Calculated properties

[HSE06 hybrid DFT] wurtzite AlN (P63mc), B on Al's site next to Si on Al's site, in its lowest form at each charge (remark: not checked against measurements): ΔEf (q = 0) at a hydrostatic volume change ΔV/V0 = -1.5% = -156 meV, ΔEf (q = 0) at a hydrostatic volume change ΔV/V0 = +1.5% = 148 meV, strain-induced shift in formation energy under +2% in-plane biaxial strain on (001), charge state q = 0 = 229 meV, formation energy at -1% strain under [100] uniaxial stress relative to the unstrained crystal, charge state 0, energetically most favourable orientation = -127 meV, formation energy at +1% strain under [100] uniaxial stress relative to the unstrained crystal, charge state 0, energetically most favourable orientation = -10 meV
[HSE06 hybrid DFT] Si, substitutional niobium impurity, most stable geometry for each charge state: ΔEf (q = 0) at a hydrostatic volume change ΔV/V0 = -1.5% = 94 meV, ΔEf (q = 0) at a hydrostatic volume change ΔV/V0 = +1.5% = -92 meV, formation energy shift for q = 0 under -2% in-plane biaxial strain on (001), energetically preferred orientation = 38 meV, formation energy shift for q = 0 under +2% in-plane biaxial strain on (001), energetically preferred orientation = -228 meV, formation energy at -1% strain under [110] uniaxial stress relative to the unstrained crystal, charge state 0, energetically most favourable orientation = 9 meV, formation energy at +1% strain under [110] uniaxial stress relative to the unstrained crystal, charge state 0, energetically most favourable orientation = -50 meV
[HSE06 hybrid DFT] 3C-SiC (F-43m, #216), rhodium-on-silicon substitution, most stable geometry for each charge state (remark: the spin is unsure; a charge isn't stable at this strain; not checked against measurements): E_f(strained) − E_f(unstrained) for q = -1 at EF = E_VBM, hydrostatic ΔV/V0 = -1.5% = 130 meV, formation energy shift for q = -1 at EF = EV under -2% in-plane biaxial strain on (001), energetically preferred orientation = 58 meV, formation energy shift for q = -1 at EF = EV under +2% in-plane biaxial strain on (001), energetically preferred orientation = -518 meV, E_form(ε = -1%) − E_form(ε = 0), uniaxial σ ∥ [110], q = -1, EF = EV, lowest-energy orientation = -39 meV, E_form(ε = +1%) − E_form(ε = 0), uniaxial σ ∥ [110], q = -1, EF = EV, lowest-energy orientation = -138 meV
[HSE06 hybrid DFT] ordered Hf0.5Zr0.5O2 (Pc, #7), fluorine–nitrogen defect pair (F_O–N_O), chemically ordered alloy, most stable configuration at every charge state (remark: not checked against measurements): E_f(strained) − E_f(unstrained) for q = +2 at EF = E_VBM, hydrostatic ΔV/V0 = -1.5% = 114 meV, E_f(strained) − E_f(unstrained) for q = +2 at EF = E_VBM, hydrostatic ΔV/V0 = +1.5% = -124 meV, strain-induced shift in formation energy under -2% in-plane biaxial strain on (001), q = +2, EF = E_VBM = 151 meV, strain-induced shift in formation energy under +2% in-plane biaxial strain on (001), q = +2, EF = E_VBM = -184 meV, ΔEf (q = +2, EF = E_VBM) at -1% strain under uniaxial stress along [100] = 11 meV, ΔEf (q = +2, EF = E_VBM) at +1% strain under uniaxial stress along [100] = -14 meV
[HSE06 hybrid DFT] zircon-type ZrSiO4, nitrogen-on-oxygen substitution, most stable geometry for each charge state (remark: not checked against measurements): E_f(strained) − E_f(unstrained) for q = -1 at EF = E_VBM, hydrostatic ΔV/V0 = -1.5% = 71 meV, E_f(strained) − E_f(unstrained) for q = -1 at EF = E_VBM, hydrostatic ΔV/V0 = +1.5% = -73 meV, strain-induced shift in formation energy under -2% in-plane biaxial strain on (001), q = -1, EF = E_VBM = 93 meV, strain-induced shift in formation energy under +2% in-plane biaxial strain on (001), q = -1, EF = E_VBM = -100 meV, E_form(ε = -1%) − E_form(ε = 0), uniaxial σ ∥ [100], q = -1, EF = EV, lowest-energy orientation = 20 meV, E_form(ε = +1%) − E_form(ε = 0), uniaxial σ ∥ [100], q = -1, EF = EV, lowest-energy orientation = -24 meV
[HSE06 hybrid DFT] m-HfO2, lanthanum-on-hafnium substitution, most stable geometry for each charge state (remark: the supercell may bias an open shell's anisotropy; not checked against measurements): ΔEf (q = 0) at a hydrostatic volume change ΔV/V0 = -1.5% = 256 meV, ΔEf (q = 0) at a hydrostatic volume change ΔV/V0 = +1.5% = -288 meV, strain-induced shift in formation energy under -2% in-plane biaxial strain on (001), charge state q = 0 = 456 meV, strain-induced shift in formation energy under +2% in-plane biaxial strain on (001), charge state q = 0 = -460 meV, formation energy relative to the unstrained crystal at -1% strain under [100] uniaxial stress, defect charge 0 = 43 meV, formation energy relative to the unstrained crystal at +1% strain under [100] uniaxial stress, defect charge 0 = -55 meV
[HSE06 hybrid DFT] low quartz (SiO2), boron–phosphorus defect pair (B_Si–P_Si), most stable geometry for each charge state (remark: the supercell may bias an open shell's anisotropy; not checked against measurements): E_f(strained) − E_f(unstrained) for q = +1 at EF = E_VBM, hydrostatic ΔV/V0 = -1.5% = -88 meV, E_f(strained) − E_f(unstrained) for q = +1 at EF = E_VBM, hydrostatic ΔV/V0 = +1.5% = 97 meV, strain-induced shift in formation energy under -2% in-plane biaxial strain on (001), q = +1, EF = E_VBM = -248 meV, strain-induced shift in formation energy under +2% in-plane biaxial strain on (001), q = +1, EF = E_VBM = 298 meV, E_form(ε = -1%) − E_form(ε = 0), uniaxial σ ∥ [100], q = +1, EF = EV, lowest-energy orientation = -69 meV, E_form(ε = +1%) − E_form(ε = 0), uniaxial σ ∥ [100], q = +1, EF = EV, lowest-energy orientation = 56 meV
[HSE06 hybrid DFT] θ-Al2O3 (C2/m), F on O's site next to a vacancy of O, in its lowest form at each charge (remark: not checked against measurements): E_f(strained) − E_f(unstrained) for q = -1 at EF = E_VBM, hydrostatic ΔV/V0 = -1.5% = 50 meV, E_f(strained) − E_f(unstrained) for q = -1 at EF = E_VBM, hydrostatic ΔV/V0 = +1.5% = -63 meV, strain-induced shift in formation energy under -2% in-plane biaxial strain on (001), q = -1, EF = E_VBM = 184 meV, strain-induced shift in formation energy under +2% in-plane biaxial strain on (001), q = -1, EF = E_VBM = -286 meV, ΔEf (q = -1, EF = E_VBM) at -1% strain under uniaxial stress along [100] = 14 meV, ΔEf (q = -1, EF = E_VBM) at +1% strain under uniaxial stress along [100] = -24 meV
[HSE06 hybrid DFT] monoclinic ZrO2 (P21/c), Cl on O's site, in its lowest form at each charge (remark: not checked against measurements): E_f(strained) − E_f(unstrained) for q = +1 at EF = E_VBM, hydrostatic ΔV/V0 = -1.5% = 60 meV, E_f(strained) − E_f(unstrained) for q = +1 at EF = E_VBM, hydrostatic ΔV/V0 = +1.5% = -114 meV, strain-induced shift in formation energy under -2% in-plane biaxial strain on (001), q = +1, EF = E_VBM = 433 meV, strain-induced shift in formation energy under +2% in-plane biaxial strain on (001), q = +1, EF = E_VBM = -411 meV, ΔEf (q = +1, EF = E_VBM) at -1% strain under uniaxial stress along [100] = -27 meV, ΔEf (q = +1, EF = E_VBM) at +1% strain under uniaxial stress along [100] = 15 meV
[HSE06 hybrid DFT] GaN, antisite nitrogen on the gallium sublattice, most stable geometry for each charge state (remark: not checked against measurements): E_f(strained) − E_f(unstrained) for q = +1 at EF = E_VBM, hydrostatic ΔV/V0 = -1.5% = -148 meV, E_f(strained) − E_f(unstrained) for q = +1 at EF = E_VBM, hydrostatic ΔV/V0 = +1.5% = 125 meV, strain-induced shift in formation energy under -2% in-plane biaxial strain on (001), q = +1, EF = E_VBM = -632 meV, E_form(ε = -1%) − E_form(ε = 0), uniaxial σ ∥ [100], q = +1, EF = EV, lowest-energy orientation = -66 meV, E_form(ε = +1%) − E_form(ε = 0), uniaxial σ ∥ [100], q = +1, EF = EV, lowest-energy orientation = 133 meV
[HSE06 hybrid DFT] β-Ga2O3, rhenium-on-gallium substitution, most stable geometry for each charge state (remark: the supercell may bias an open shell's anisotropy; not checked against measurements): E_f(strained) − E_f(unstrained) for q = +2 at EF = E_VBM, hydrostatic ΔV/V0 = -1.5% = 76 meV, E_f(strained) − E_f(unstrained) for q = +2 at EF = E_VBM, hydrostatic ΔV/V0 = +1.5% = -76 meV, strain-induced shift in formation energy under -2% in-plane biaxial strain on (001), q = +2, EF = E_VBM = 105 meV, strain-induced shift in formation energy under +2% in-plane biaxial strain on (001), q = +2, EF = E_VBM = 58 meV, ΔEf (q = +2, EF = E_VBM) at -1% strain under uniaxial stress along [100] = -13 meV, ΔEf (q = +2, EF = E_VBM) at +1% strain under uniaxial stress along [100] = 15 meV
[DFT (PBEsol)] hcp Ru (P63/mmc), Sc on Ru's site (remark: this method missed its lab check): hydrostatic strain-induced shift in formation energy at ΔV/V = -1.5% = 144 meV, hydrostatic strain-induced shift in formation energy at ΔV/V = +1.5% = -148 meV, formation energy shift under -2% in-plane biaxial strain on (001) = 190 meV, formation energy shift under +2% in-plane biaxial strain on (001) = -208 meV, ΔE^f (σ ∥ [100], ε = -1%) = 33 meV, ΔE^f (σ ∥ [100], ε = +1%) = -38 meV